{"formula": "Ga5Be2Ti8Hf12Sb9", "sg": "No. 189", "case": "element: Sb", "xc": "r2SCAN+rVV10, harmonic", "one-dimensional root-mean-square displacement of antimony at 298 K from r2SCAN [Å]": 0.067}